formula  space group  functional  photon-energy span of the optically clear window above the lowest-lying plasmon mode [eV]  spectral width of the hyperbolic region [eV]  C*ab  L*  red–green coordinate a*  yellowness (b*)
Y2PCl2  R-3m  r2SCAN+rVV10  0.45  1.42  16  52  -10  -12